According to rev-vdW-DF2, rhombohedral Br2 H2 Se2 Ti1 Zr1 (R3m) (1 + 1 superlattice) has a ΔEf of -1.13 eV per atom.
At the r2SCAN meta-GGA level, orthorhombic Ag-Ru-Rh-Co compound AgRuRh2Co2 (Pmm2) (1 + 1 superlattice) (remark: doubtful: it includes the strain energy of another functional's geometry) shows a ΔEf of 0.24 eV per atom.
According to r²SCAN+D3(BJ), USbAsO6 (C2/m) (2 + 2 superlattice) has a ΔEf of -2.20 eV per atom.
According to LAK, Ag5Sn (Cmmm) has a ΔEf of 0.07 eV per atom.
At the DFT-LDA level, monoclinic LiTlCl4 (lithium thallium chloride) (C2/m) shows a ΔEf of -1.31 eV per atom.
At the r²SCAN+SOC level, Ta6RhSb (Pm-3) (1 + 1 superlattice) (remark: doubtful: it includes the strain energy of another functional's geometry) shows a ΔEf of -0.18 eV per atom.
Measurements on MoO3 (orthorhombic MoO3 type, Pnma) find a formation enthalpy of -180.3 kcal/mol (298 K). According to DFT (PBEsol), hexagonal molybdic anhydride (MoO3) (P6_3) has a ΔEf of -1.93 eV per atom.
At the MACE-MPA-0 (machine-learned potential) level, rhombohedral Ag1 Co6 Ir1 Nb2 Ta2 (R3m) (2 + 2 superlattice) shows a ΔEf of -0.07 eV per atom.
At the DFT (PBEsol) level, tetragonal Ge2 Mn2 Mo2 Ta1 V1 (P-4m2) (1 + 1 superlattice) shows a ΔEf of -0.08 eV per atom.
At the r²SCAN+D3(BJ) level, Rb2CuAuC4 (P4/mmm) (3 + 3 superlattice) (remark: doubtful: it includes the strain energy of another functional's geometry) shows a ΔEf of 0.20 eV per atom.
According to TPSS, tetragonal Hf-Zr-Cu-Sn compound HfZrCu2Sn4 (P4mm) (remark: doubtful: it includes the strain energy of another functional's geometry) has a ΔEf of -0.32 eV per atom.
At the DFT (PBEsol) level, monoclinic Ag2AlInSe4 (silver aluminum indium selenide) (P2_1) (2 + 2 superlattice) shows a ΔEf of -0.40 eV per atom.
At the r2SCAN meta-GGA level, tetragonal Al1 Cu2 Ga1 N2 Sr2 (P4mm) (1 + 1 superlattice) shows a ΔEf of -0.55 eV per atom.
According to PET-OMat-S (machine-learned potential), monoclinic Rh-Pt-Ti-Al compound Rh2PtTi2Al2 (P2_1/m) (2 + 2 superlattice) has a ΔEf of -0.80 eV per atom.
At the MS-B86bl level, MgPbBi2 (P4/mmm) (remark: doubtful: it includes the strain energy of another functional's geometry) shows a ΔEf of -0.05 eV per atom.
According to DFT (PBEsol), orthorhombic La2VWN4 (lanthanum vanadium tungsten nitride) (Pmma) (2 + 2 superlattice) has a ΔEf of -1.23 eV per atom.